{"compound": "pristine Mo(110)", "system": "surface Mo atom (bonded to 10 Mo, and to C of the adsorbate; level with the adsorbate-free surface's top heavy atom; one of 4 alike) beside reacted HfCp2Me2 (split into C11H13Hf (on Mo) and CH3 (on Mo)), 0.89 nm⁻² coverage", "method": "r2SCAN+rVV10", "remark": "other products may be lower", "shortest bond length Mo-Mo [Å]": 2.65, "longest bond length Mo-Mo [Å]": 3.14, "bond length Mo-C (to the adsorbate) [Å]": 2.43}